Relaxed structures from a DFT study of H at the Σ7 (111) twist grain boundary in fcc Cu

They can include metastable forms and reference structures, such as a clean host or a free molecule. Learned potentials proposed many of the starting structures, and made any amorphous part.

A periodic cell (Cu273H), relaxed in r2SCAN with the first 42 atoms held:
274
Lattice="10.0342 5.7932 0 -10.0342 5.7932 0 0.9193 1.8469 27.0566" pbc="T T T"
Cu -2.649 2.04 0.041
Cu -4.966 2.892 0.038
Cu 1.723 2.892 0.038
Cu -0.711 3.716 0.015
Cu 5.978 3.716 0.015
Cu -7.898 6.226 0.034
Cu -1.209 6.226 0.034
Cu 5.481 6.226 0.034
Cu -5.994 7.833 0.041
Cu 0.696 7.833 0.041
Cu -1.621 8.685 0.038
Cu 2.634 9.509 0.015
Cu -0.296 1.278 0.087
Cu -3.052 4.601 0.088
Cu 3.637 4.601 0.088
Cu -5.489 5.315 0.107
Cu 1.201 5.315 0.107
Cu 7.89 5.315 0.107
Cu -3.64 7.071 0.087
Cu 3.049 7.071 0.087
Cu 0.293 10.394 0.088
Cu 1.228 2.668 24.914
Cu -2.705 5.989 24.91
Cu 3.984 5.988 24.91
Cu -4.551 7.746 24.891
Cu 2.138 7.746 24.891
Cu 8.828 7.746 24.891
Cu -2.117 8.461 24.914
Cu 4.572 8.461 24.914
Cu 0.64 11.782 24.91
Cu 3.565 3.552 24.982
Cu -0.69 4.374 24.962
Cu -5.063 5.232 24.956
Cu 1.626 5.232 24.956
Cu -6.964 6.836 24.963
Cu -0.274 6.836 24.963
Cu 6.415 6.836 24.963
Cu 0.22 9.345 24.982
Cu 6.91 9.345 24.982
Cu -4.034 10.167 24.962
Cu 2.655 10.167 24.962
Cu -1.718 11.024 24.956
Cu 2.634 1.785 2.119
Cu 0.251 2.63 2.111
Cu -2.138 3.433 2.108
Cu 4.552 3.433 2.108
Cu -4.521 4.263 2.134
Cu 2.169 4.263 2.135
Cu -6.939 5.095 2.115
Cu -0.249 5.095 2.115
Cu 6.44 5.095 2.114
Cu -9.314 5.941 2.13
Cu -2.625 5.94 2.13
Cu 4.064 5.94 2.13
Cu -5.021 6.748 2.132
Cu 1.669 6.748 2.133
Cu 8.358 6.748 2.132
Cu -0.711 7.577 2.119
Cu 5.978 7.578 2.119
Cu -3.093 8.423 2.111
Cu 3.596 8.423 2.111
Cu 1.207 9.226 2.108
Cu -1.176 10.057 2.133
Cu 1.201 1.512 4.182
Cu -1.186 2.335 4.179
Cu -3.573 3.158 4.183
Cu 3.116 3.158 4.184
Cu -5.967 3.992 4.182
Cu 0.723 3.992 4.183
Cu -1.67 4.815 4.179
Cu 5.019 4.815 4.179
Cu -4.055 5.644 4.189
Cu 2.634 5.645 4.19
Cu 9.324 5.645 4.188
Cu -6.447 6.47 4.184
Cu 0.242 6.469 4.184
Cu 6.931 6.47 4.183
Cu -2.144 7.304 4.182
Cu 4.545 7.305 4.182
Cu -4.531 8.128 4.18
Cu 2.159 8.128 4.18
Cu -0.228 8.951 4.182
Cu -2.622 9.785 4.181
Cu 1.675 10.609 4.179
Cu -0.234 1.229 6.244
Cu 1.677 2.882 6.246
Cu -0.714 3.71 6.244
Cu -3.102 4.535 6.246
Cu 3.588 4.535 6.247
Cu -5.489 5.365 6.248
Cu 1.2 5.364 6.249
Cu 7.889 5.365 6.245
Cu -7.88 6.193 6.242
Cu -1.191 6.191 6.243
Cu 5.498 6.192 6.242
Cu -3.579 7.02 6.245
Cu 3.11 7.022 6.246
Cu -5.967 7.846 6.248
Cu 0.722 7.846 6.246
Cu 7.411 7.846 6.245
Cu -1.668 8.674 6.243
Cu 5.021 8.676 6.245
Cu -4.058 9.503 6.243
Cu 2.632 9.504 6.244
Cu 0.243 10.329 6.243
Cu 0.238 2.605 8.308
Cu -2.15 3.427 8.311
Cu 4.54 3.429 8.312
Cu -4.537 4.252 8.309
Cu 2.153 4.252 8.31
Cu -6.922 5.087 8.306
Cu -0.234 5.086 8.307
Cu 6.455 5.087 8.303
Cu -2.626 5.91 8.303
Cu 4.063 5.912 8.303
Cu -5.011 6.741 8.313
Cu 1.678 6.741 8.312
Cu 8.368 6.742 8.307
Cu -7.403 7.565 8.311
Cu -0.715 7.562 8.306
Cu 5.974 7.566 8.306
Cu -3.108 8.396 8.305
Cu 3.582 8.399 8.309
Cu 1.195 9.221 8.308
Cu -1.192 10.044 8.303
Cu 0.72 11.705 8.299
Cu 1.184 1.499 10.36
Cu -1.197 2.329 10.383
Cu -3.588 3.136 10.381
Cu 3.102 3.135 10.382
Cu 0.72 3.979 10.373
Cu -1.661 4.807 10.36
Cu 5.029 4.809 10.359
Cu -4.057 5.617 10.364
Cu 2.634 5.616 10.363
Cu -6.433 6.461 10.379
Cu 0.258 6.46 10.375
Cu 6.946 6.465 10.366
Cu -2.161 7.291 10.357
Cu 4.531 7.294 10.358
Cu -4.544 8.122 10.384
Cu 2.147 8.123 10.384
Cu -0.244 8.923 10.372
Cu -2.627 9.77 10.363
Cu 4.064 9.774 10.373
Cu 1.686 10.601 10.354
Cu -0.71 11.41 10.351
Cu -3.041 4.491 12.41
Cu 3.649 4.485 12.41
Cu 7.902 5.332 12.431
Cu -7.886 6.237 12.386
Cu -1.188 6.241 12.384
Cu 5.507 6.24 12.382
Cu 9.747 6.947 12.407
Cu -3.627 6.955 12.407
Cu 3.069 6.952 12.406
Cu -1.715 8.665 12.448
Cu -4.035 9.513 12.444
Cu 0.299 10.271 12.385
Cu 1.626 2.871 12.456
Cu -0.687 3.722 12.451
Cu -5.474 5.334 12.463
Cu 1.22 5.332 12.458
Cu -5.974 7.84 12.479
Cu 0.723 7.84 12.474
Cu 7.405 7.85 12.469
Cu 4.971 8.668 12.456
Cu 2.657 9.514 12.451
Cu -2.669 9.848 14.539
Cu 0.293 1.664 14.631
Cu 2.646 2.407 14.597
Cu -1.739 3.254 14.588
Cu 0.696 4.085 14.568
Cu -3.657 4.958 14.637
Cu 3.029 4.962 14.634
Cu -5.498 6.583 14.592
Cu 1.191 6.582 14.586
Cu 7.875 6.608 14.554
Cu -3.073 7.428 14.648
Cu 3.607 7.444 14.643
Cu -0.707 8.168 14.586
Cu 5.976 8.19 14.599
Cu -5.08 9.049 14.588
Cu 1.604 9.05 14.589
Cu 4.041 9.87 14.572
Cu -0.262 10.758 14.605
Cu -1.228 5.67 14.661
Cu 5.44 5.685 14.659
Cu 2.134 11.479 14.67
H -1.717 10.991 15.607
Cu -0.269 3.003 16.664
Cu 2.121 3.803 16.665
Cu -2.185 4.637 16.694
Cu 4.498 4.628 16.691
Cu -6.451 5.464 16.679
Cu 0.233 5.465 16.672
Cu 6.884 5.471 16.701
Cu -4.081 6.304 16.69
Cu 2.609 6.308 16.684
Cu 9.318 6.329 16.699
Cu -8.373 7.119 16.69
Cu -1.686 7.116 16.69
Cu 5.001 7.122 16.691
Cu -5.998 7.943 16.679
Cu 0.7 7.946 16.673
Cu 7.381 7.962 16.681
Cu -3.623 8.779 16.675
Cu 3.082 8.791 16.672
Cu -1.211 9.569 16.68
Cu 5.467 9.598 16.669
Cu 1.179 10.422 16.699
Cu 1.169 2.713 18.74
Cu 3.556 3.533 18.747
Cu -0.737 4.37 18.743
Cu 5.95 4.364 18.749
Cu -5.033 5.194 18.747
Cu 1.656 5.194 18.74
Cu 4.041 6.02 18.75
Cu -6.949 6.845 18.749
Cu -0.257 6.848 18.746
Cu -4.565 7.678 18.748
Cu 2.131 7.681 18.742
Cu 8.816 7.683 18.744
Cu -2.176 8.507 18.743
Cu 4.518 8.506 18.744
Cu 0.216 9.329 18.749
Cu -3.131 3.54 18.751
Cu -2.648 6.023 18.753
Cu 6.432 6.85 18.752
Cu 2.613 10.16 18.75
Cu -1.69 10.987 18.758
Cu 0.697 11.812 18.753
Cu -1.694 3.263 20.811
Cu 0.699 4.096 20.807
Cu -3.603 4.92 20.818
Cu 3.086 4.918 20.814
Cu -1.217 5.743 20.812
Cu 5.473 5.743 20.814
Cu -5.521 6.577 20.812
Cu 1.17 6.577 20.807
Cu 7.859 6.579 20.815
Cu -3.129 7.404 20.806
Cu 3.562 7.403 20.805
Cu 10.25 7.402 20.805
Cu -7.434 8.23 20.813
Cu -0.744 8.23 20.814
Cu 5.947 8.231 20.815
Cu -5.042 9.056 20.812
Cu 1.649 9.054 20.812
Cu -2.647 9.888 20.814
Cu 4.044 9.889 20.812
Cu -0.258 10.71 20.821
Cu 2.127 11.535 20.814
Cu -0.246 2.998 22.862
Cu 2.136 3.828 22.888
Cu -2.163 4.632 22.886
Cu 4.525 4.632 22.886
Cu 0.217 5.477 22.876
Cu 6.906 5.477 22.879
Cu -4.092 6.307 22.864
Cu 2.598 6.306 22.863
Cu -8.386 7.115 22.868
Cu -1.696 7.115 22.868
Cu 4.993 7.115 22.869
Cu -6.01 7.959 22.882
Cu 0.68 7.958 22.882
Cu 7.37 7.96 22.883
Cu -3.592 8.791 22.863
Cu 3.098 8.791 22.862
Cu -1.209 9.621 22.89
Cu 5.481 9.622 22.89
Cu 1.182 10.424 22.888
Cu 3.561 11.27 22.878
Cu -0.746 12.1 22.865

A periodic cell (Cu273H), relaxed in r2SCAN with the first 42 atoms held:
274
Lattice="10.0342 5.7932 0 -10.0342 5.7932 0 0.9193 1.8469 27.0566" pbc="T T T"
Cu -2.649 2.04 0.041
Cu -4.966 2.892 0.038
Cu 1.723 2.892 0.038
Cu -0.711 3.716 0.015
Cu 5.978 3.716 0.015
Cu -7.898 6.226 0.034
Cu -1.209 6.226 0.034
Cu 5.481 6.226 0.034
Cu -5.994 7.833 0.041
Cu 0.696 7.833 0.041
Cu -1.621 8.685 0.038
Cu 2.634 9.509 0.015
Cu -0.296 1.278 0.087
Cu -3.052 4.601 0.088
Cu 3.637 4.601 0.088
Cu -5.489 5.315 0.107
Cu 1.201 5.315 0.107
Cu 7.89 5.315 0.107
Cu -3.64 7.071 0.087
Cu 3.049 7.071 0.087
Cu 0.293 10.394 0.088
Cu 1.228 2.668 24.914
Cu -2.705 5.989 24.91
Cu 3.984 5.988 24.91
Cu -4.551 7.746 24.891
Cu 2.138 7.746 24.891
Cu 8.828 7.746 24.891
Cu -2.117 8.461 24.914
Cu 4.572 8.461 24.914
Cu 0.64 11.782 24.91
Cu 3.565 3.552 24.982
Cu -0.69 4.374 24.962
Cu -5.063 5.232 24.956
Cu 1.626 5.232 24.956
Cu -6.964 6.836 24.963
Cu -0.274 6.836 24.963
Cu 6.415 6.836 24.963
Cu 0.22 9.345 24.982
Cu 6.91 9.345 24.982
Cu -4.034 10.167 24.962
Cu 2.655 10.167 24.962
Cu -1.718 11.024 24.956
Cu 2.635 1.785 2.119
Cu 0.252 2.63 2.112
Cu -2.136 3.434 2.109
Cu 4.553 3.434 2.107
Cu -4.519 4.264 2.134
Cu 2.169 4.264 2.134
Cu -6.937 5.096 2.114
Cu -0.248 5.096 2.115
Cu 6.442 5.097 2.115
Cu -9.313 5.941 2.13
Cu -2.624 5.941 2.13
Cu 4.065 5.942 2.129
Cu -5.019 6.749 2.132
Cu 1.669 6.749 2.132
Cu 8.359 6.749 2.133
Cu -0.709 7.578 2.12
Cu 5.98 7.579 2.12
Cu -3.092 8.424 2.11
Cu 3.597 8.424 2.111
Cu 1.209 9.227 2.109
Cu -1.174 10.058 2.133
Cu 1.203 1.513 4.183
Cu -1.183 2.337 4.182
Cu -3.571 3.16 4.185
Cu 3.118 3.16 4.182
Cu -5.964 3.994 4.183
Cu 0.725 3.993 4.183
Cu -1.667 4.817 4.181
Cu 5.022 4.818 4.178
Cu -4.052 5.647 4.189
Cu 2.636 5.647 4.188
Cu 9.326 5.647 4.19
Cu -6.445 6.471 4.183
Cu 0.244 6.471 4.185
Cu 6.933 6.472 4.185
Cu -2.141 7.307 4.182
Cu 4.548 7.307 4.182
Cu -4.528 8.13 4.178
Cu 2.161 8.129 4.179
Cu -0.226 8.954 4.183
Cu -2.619 9.788 4.181
Cu 1.679 10.611 4.179
Cu -0.229 1.232 6.247
Cu 1.681 2.884 6.247
Cu -0.71 3.713 6.247
Cu -3.098 4.538 6.248
Cu 3.59 4.539 6.241
Cu -5.485 5.366 6.248
Cu 1.203 5.366 6.249
Cu 7.893 5.369 6.25
Cu -7.875 6.195 6.243
Cu -1.188 6.195 6.244
Cu 5.502 6.195 6.244
Cu -3.574 7.024 6.244
Cu 3.114 7.023 6.245
Cu -5.963 7.847 6.242
Cu 0.725 7.849 6.244
Cu 7.415 7.849 6.249
Cu -1.664 8.679 6.245
Cu 5.026 8.676 6.247
Cu -4.053 9.508 6.239
Cu 2.636 9.505 6.242
Cu 0.248 10.333 6.244
Cu 0.243 2.611 8.311
Cu -2.145 3.433 8.316
Cu 4.545 3.433 8.297
Cu -4.532 4.253 8.311
Cu 2.158 4.258 8.31
Cu -6.919 5.086 8.304
Cu -0.229 5.092 8.31
Cu 6.464 5.09 8.308
Cu -2.621 5.915 8.305
Cu 4.067 5.915 8.301
Cu -5.008 6.741 8.308
Cu 1.68 6.748 8.308
Cu 8.375 6.746 8.315
Cu -7.395 7.567 8.309
Cu -0.709 7.57 8.308
Cu 5.982 7.568 8.312
Cu -3.099 8.405 8.304
Cu 3.587 8.4 8.307
Cu 1.199 9.227 8.308
Cu -1.182 10.052 8.307
Cu 0.726 11.711 8.302
Cu 5.042 4.842 10.348
Cu 1.189 1.505 10.362
Cu -1.193 2.336 10.389
Cu -3.581 3.139 10.386
Cu 3.081 3.136 10.37
Cu 0.722 3.987 10.38
Cu -1.655 4.813 10.364
Cu -4.05 5.614 10.367
Cu 2.626 5.636 10.358
Cu -6.431 6.451 10.373
Cu 0.259 6.47 10.376
Cu 6.957 6.468 10.384
Cu -2.148 7.297 10.361
Cu 4.534 7.301 10.362
Cu -4.512 8.098 10.359
Cu 2.148 8.133 10.38
Cu -0.235 8.934 10.381
Cu -2.606 9.781 10.372
Cu 4.068 9.773 10.373
Cu 1.687 10.604 10.358
Cu -0.701 11.418 10.364
H 4.574 3.413 11.437
Cu -3.033 4.49 12.416
Cu 3.628 4.532 12.444
Cu -7.88 6.241 12.383
Cu -1.172 6.244 12.389
Cu 5.511 6.276 12.4
Cu -3.604 6.944 12.412
Cu 3.067 6.976 12.402
Cu 9.753 6.956 12.41
Cu 0.307 10.285 12.411
Cu 1.612 2.871 12.47
Cu -0.688 3.73 12.459
Cu -5.468 5.342 12.465
Cu 1.224 5.338 12.464
Cu 7.912 5.338 12.464
Cu -5.978 7.821 12.511
Cu 0.722 7.85 12.479
Cu 7.418 7.853 12.484
Cu -1.71 8.669 12.456
Cu 4.979 8.687 12.46
Cu -4.007 9.532 12.492
Cu 2.659 9.523 12.453
Cu 0.264 1.642 14.649
Cu 2.628 2.395 14.61
Cu -1.746 3.253 14.593
Cu 0.686 4.077 14.576
Cu -3.664 4.955 14.639
Cu -5.507 6.577 14.603
Cu 1.18 6.581 14.593
Cu 7.871 6.58 14.594
Cu 3.61 7.429 14.647
Cu -0.714 8.185 14.601
Cu 5.972 8.181 14.6
Cu -5.089 9.04 14.62
Cu 1.601 9.045 14.588
Cu -2.649 9.869 14.58
Cu 4.033 9.864 14.572
Cu -0.314 10.752 14.637
Cu 3.022 4.953 14.665
Cu -1.238 5.676 14.666
Cu 5.451 5.664 14.665
Cu -3.083 7.439 14.65
Cu 2.112 11.469 14.664
Cu -0.273 2.995 16.672
Cu 2.115 3.796 16.678
Cu -2.19 4.628 16.695
Cu 4.499 4.628 16.707
Cu -6.463 5.459 16.676
Cu 0.227 5.462 16.675
Cu 6.916 5.461 16.676
Cu -4.084 6.304 16.69
Cu 2.603 6.307 16.695
Cu 9.293 6.303 16.688
Cu -8.381 7.112 16.694
Cu -1.69 7.115 16.693
Cu 4.999 7.112 16.692
Cu -5.999 7.94 16.691
Cu 0.693 7.944 16.679
Cu 7.381 7.943 16.679
Cu -3.614 8.789 16.681
Cu 3.072 8.788 16.67
Cu -1.225 9.593 16.667
Cu 5.463 9.591 16.667
Cu 1.156 10.421 16.693
Cu 1.167 2.708 18.745
Cu -3.134 3.532 18.748
Cu -0.739 4.365 18.745
Cu -5.037 5.191 18.743
Cu 1.652 5.191 18.746
Cu -0.26 6.844 18.747
Cu 6.429 6.844 18.748
Cu -4.562 7.677 18.748
Cu 2.126 7.679 18.746
Cu 8.815 7.677 18.744
Cu -2.174 8.502 18.744
Cu 4.513 8.503 18.74
Cu 0.211 9.325 18.748
Cu 2.604 10.158 18.745
Cu -1.693 10.983 18.743
Cu 3.555 3.531 18.755
Cu 5.95 4.366 18.75
Cu -2.651 6.018 18.752
Cu 4.038 6.019 18.756
Cu -6.951 6.842 18.751
Cu 0.692 11.81 18.751
Cu -1.698 3.26 20.811
Cu 0.697 4.093 20.81
Cu -3.606 4.916 20.815
Cu 3.084 4.916 20.818
Cu -1.218 5.74 20.812
Cu 5.471 5.741 20.815
Cu -5.522 6.575 20.81
Cu 1.168 6.575 20.81
Cu 7.857 6.575 20.809
Cu -3.13 7.4 20.807
Cu 3.559 7.402 20.807
Cu 10.247 7.4 20.806
Cu -7.435 8.227 20.817
Cu -0.745 8.228 20.815
Cu 5.944 8.229 20.813
Cu -5.042 9.053 20.815
Cu 1.647 9.054 20.812
Cu -2.647 9.886 20.81
Cu 4.041 9.887 20.808
Cu -0.261 10.709 20.815
Cu 2.125 11.533 20.814
Cu -0.248 2.997 22.862
Cu 2.134 3.827 22.89
Cu -2.165 4.63 22.885
Cu 4.525 4.63 22.887
Cu 0.216 5.476 22.877
Cu 6.906 5.476 22.877
Cu -4.092 6.305 22.864
Cu 2.597 6.306 22.864
Cu -8.387 7.113 22.869
Cu -1.697 7.113 22.868
Cu 4.992 7.114 22.868
Cu -6.01 7.958 22.883
Cu 0.679 7.958 22.882
Cu 7.369 7.958 22.881
Cu -3.592 8.79 22.863
Cu 3.097 8.791 22.862
Cu -1.21 9.62 22.889
Cu 5.479 9.62 22.888
Cu 1.179 10.423 22.886
Cu 3.561 11.269 22.877
Cu -0.748 12.098 22.864

A periodic cell (Cu273H), relaxed in r2SCAN with the first 42 atoms held:
274
Lattice="10.0342 5.7932 0 -10.0342 5.7932 0 0.9193 1.8469 27.0566" pbc="T T T"
Cu -2.649 2.04 0.041
Cu -4.966 2.892 0.038
Cu 1.723 2.892 0.038
Cu -0.711 3.716 0.015
Cu 5.978 3.716 0.015
Cu -7.898 6.226 0.034
Cu -1.209 6.226 0.034
Cu 5.481 6.226 0.034
Cu -5.994 7.833 0.041
Cu 0.696 7.833 0.041
Cu -1.621 8.685 0.038
Cu 2.634 9.509 0.015
Cu -0.296 1.278 0.087
Cu -3.052 4.601 0.088
Cu 3.637 4.601 0.088
Cu -5.489 5.315 0.107
Cu 1.201 5.315 0.107
Cu 7.89 5.315 0.107
Cu -3.64 7.071 0.087
Cu 3.049 7.071 0.087
Cu 0.293 10.394 0.088
Cu 1.228 2.668 24.914
Cu -2.705 5.989 24.91
Cu 3.984 5.988 24.91
Cu -4.551 7.746 24.891
Cu 2.138 7.746 24.891
Cu 8.828 7.746 24.891
Cu -2.117 8.461 24.914
Cu 4.572 8.461 24.914
Cu 0.64 11.782 24.91
Cu 3.565 3.552 24.982
Cu -0.69 4.374 24.962
Cu -5.063 5.232 24.956
Cu 1.626 5.232 24.956
Cu -6.964 6.836 24.963
Cu -0.274 6.836 24.963
Cu 6.415 6.836 24.963
Cu 0.22 9.345 24.982
Cu 6.91 9.345 24.982
Cu -4.034 10.167 24.962
Cu 2.655 10.167 24.962
Cu -1.718 11.024 24.956
Cu 2.627 1.779 2.119
Cu 0.245 2.625 2.111
Cu -2.145 3.428 2.108
Cu 4.545 3.428 2.108
Cu -4.527 4.258 2.134
Cu 2.162 4.258 2.134
Cu -6.946 5.09 2.114
Cu -0.256 5.09 2.115
Cu 6.434 5.09 2.114
Cu -9.321 5.935 2.13
Cu -2.632 5.935 2.131
Cu 4.057 5.935 2.13
Cu -5.028 6.743 2.132
Cu 1.662 6.743 2.133
Cu 8.351 6.744 2.132
Cu -0.718 7.572 2.12
Cu 5.971 7.573 2.119
Cu -3.1 8.418 2.111
Cu 3.589 8.417 2.111
Cu 1.2 9.221 2.108
Cu -1.182 10.051 2.134
Cu 1.187 1.503 4.182
Cu -1.199 2.326 4.18
Cu -3.587 3.148 4.183
Cu 3.103 3.148 4.183
Cu -5.981 3.982 4.181
Cu 0.709 3.983 4.183
Cu -1.683 4.805 4.18
Cu 5.006 4.805 4.177
Cu -4.069 5.635 4.191
Cu 2.621 5.635 4.189
Cu 9.311 5.636 4.189
Cu -6.461 6.458 4.184
Cu 0.228 6.459 4.185
Cu 6.918 6.46 4.182
Cu -2.157 7.295 4.184
Cu 4.531 7.295 4.181
Cu -4.544 8.117 4.179
Cu 2.145 8.118 4.18
Cu -0.242 8.941 4.185
Cu -2.635 9.775 4.181
Cu 1.661 10.598 4.179
Cu -0.253 1.215 6.245
Cu 1.657 2.867 6.247
Cu -0.734 3.696 6.246
Cu -3.122 4.52 6.247
Cu 3.568 4.519 6.244
Cu -5.51 5.347 6.248
Cu 7.87 5.35 6.246
Cu -7.902 6.177 6.242
Cu -1.211 6.177 6.245
Cu 5.478 6.176 6.239
Cu -3.598 7.006 6.247
Cu 3.09 7.006 6.245
Cu -5.987 7.829 6.244
Cu 0.702 7.831 6.249
Cu 7.392 7.832 6.245
Cu -1.688 8.66 6.247
Cu 5 8.66 6.243
Cu -4.078 9.487 6.241
Cu 2.611 9.488 6.243
Cu 0.222 10.314 6.246
Cu 1.18 5.35 6.25
Cu 0.211 2.588 8.311
Cu -2.177 3.408 8.313
Cu 4.514 3.404 8.305
Cu -4.563 4.231 8.311
Cu 2.129 4.233 8.311
Cu -6.951 5.068 8.304
Cu -0.259 5.068 8.31
Cu 6.43 5.065 8.298
Cu -2.651 5.891 8.304
Cu 4.037 5.891 8.297
Cu -5.037 6.718 8.309
Cu 1.653 6.721 8.316
Cu 8.343 6.723 8.308
Cu -7.43 7.543 8.306
Cu -0.74 7.545 8.31
Cu 5.947 7.546 8.301
Cu -3.133 8.379 8.31
Cu 3.553 8.38 8.305
Cu 1.167 9.202 8.311
Cu -1.218 10.027 8.31
Cu 0.691 11.686 8.304
Cu 4.993 4.77 10.343
Cu 4.488 7.276 10.347
Cu 1.154 1.478 10.357
Cu -1.23 2.303 10.388
Cu -3.624 3.106 10.383
Cu 3.07 3.104 10.376
Cu 0.692 3.958 10.376
Cu -1.692 4.781 10.361
Cu -4.085 5.59 10.365
Cu 2.604 5.595 10.367
Cu -6.464 6.435 10.374
Cu 0.225 6.44 10.379
Cu 6.91 6.437 10.355
Cu -2.192 7.269 10.36
Cu -4.574 8.088 10.379
Cu 2.112 8.102 10.388
Cu -0.277 8.904 10.381
Cu -2.657 9.751 10.376
Cu 4.03 9.754 10.371
Cu 1.648 10.578 10.359
Cu -0.746 11.391 10.367
Cu 5.399 6.181 12.331
Cu -3.083 4.447 12.412
Cu 3.599 4.439 12.404
Cu -7.918 6.208 12.38
Cu -1.233 6.209 12.382
Cu -3.657 6.919 12.416
Cu 3.015 6.929 12.423
Cu 9.737 6.931 12.413
Cu -4.061 9.462 12.438
Cu 2.622 9.499 12.45
Cu 0.256 10.25 12.41
Cu 1.599 2.845 12.46
Cu -0.714 3.695 12.452
Cu -5.508 5.316 12.459
Cu 1.173 5.315 12.459
Cu 7.878 5.308 12.46
Cu -6.002 7.812 12.476
Cu 0.685 7.821 12.48
Cu 7.38 7.828 12.471
Cu -1.747 8.636 12.463
Cu 4.923 8.641 12.458
H 6.703 6.46 13.446
Cu 0.307 1.665 14.635
Cu 2.659 2.426 14.597
Cu -1.71 3.29 14.605
Cu 0.723 4.095 14.572
Cu -3.622 4.991 14.641
Cu 3.075 4.995 14.633
Cu -5.474 6.599 14.588
Cu 1.218 6.597 14.587
Cu 7.958 6.611 14.638
Cu -3.05 7.448 14.635
Cu 3.641 7.465 14.637
Cu -0.686 8.214 14.601
Cu 6.001 8.262 14.621
Cu -5.066 9.065 14.591
Cu 1.624 9.062 14.597
Cu -2.619 9.86 14.588
Cu 4.057 9.89 14.573
Cu -0.265 10.77 14.649
Cu -1.187 5.709 14.674
Cu 5.499 5.707 14.671
Cu 2.157 11.495 14.672
Cu -0.242 3.015 16.671
Cu 2.149 3.823 16.662
Cu -2.161 4.655 16.7
Cu 4.533 4.653 16.688
Cu -6.431 5.483 16.68
Cu 0.258 5.48 16.677
Cu 6.95 5.479 16.689
Cu -4.057 6.33 16.688
Cu 2.634 6.327 16.685
Cu 9.332 6.326 16.697
Cu -8.348 7.137 16.692
Cu -1.664 7.14 16.692
Cu 5.03 7.14 16.692
Cu -5.971 7.964 16.677
Cu 0.72 7.961 16.678
Cu 7.409 7.968 16.692
Cu -3.591 8.808 16.671
Cu 3.103 8.809 16.672
Cu -1.194 9.616 16.673
Cu 5.491 9.623 16.676
Cu 1.191 10.441 16.699
Cu 1.191 2.727 18.74
Cu 3.578 3.55 18.743
Cu -0.718 4.381 18.745
Cu 5.971 4.381 18.748
Cu -5.014 5.21 18.747
Cu 1.676 5.207 18.741
Cu 4.06 6.035 18.749
Cu -6.928 6.861 18.749
Cu -0.239 6.86 18.747
Cu -4.543 7.695 18.744
Cu 2.149 7.695 18.742
Cu 8.839 7.695 18.749
Cu -2.156 8.521 18.742
Cu 4.536 8.52 18.743
Cu 0.234 9.342 18.75
Cu 2.63 10.175 18.749
Cu -3.111 3.551 18.753
Cu -2.63 6.037 18.753
Cu 6.45 6.861 18.754
Cu -1.667 11.001 18.751
Cu 0.718 11.828 18.753
Cu -1.682 3.272 20.814
Cu 0.712 4.105 20.808
Cu -3.59 4.929 20.818
Cu 3.099 4.928 20.814
Cu -1.204 5.752 20.812
Cu 5.485 5.752 20.814
Cu -5.507 6.587 20.811
Cu 1.183 6.586 20.808
Cu 7.873 6.587 20.813
Cu -3.116 7.414 20.806
Cu 3.574 7.412 20.805
Cu 10.265 7.412 20.806
Cu -7.419 8.241 20.812
Cu -0.731 8.24 20.813
Cu 5.96 8.24 20.817
Cu -5.028 9.065 20.812
Cu 1.663 9.065 20.812
Cu -2.633 9.898 20.811
Cu 4.058 9.898 20.811
Cu -0.244 10.721 20.818
Cu 2.142 11.545 20.814
Cu -0.239 3.003 22.863
Cu 2.142 3.833 22.888
Cu -2.157 4.637 22.887
Cu 4.532 4.636 22.886
Cu 0.224 5.482 22.876
Cu 6.913 5.481 22.878
Cu -4.085 6.312 22.864
Cu 2.605 6.311 22.863
Cu -8.378 7.12 22.868
Cu -1.69 7.12 22.867
Cu 5 7.12 22.868
Cu -6.003 7.964 22.882
Cu 0.687 7.964 22.881
Cu 7.377 7.964 22.883
Cu -3.585 8.797 22.863
Cu 3.105 8.796 22.863
Cu -1.202 9.626 22.889
Cu 5.488 9.626 22.89
Cu 1.188 10.429 22.887
Cu 3.569 11.275 22.877
Cu -0.739 12.104 22.865
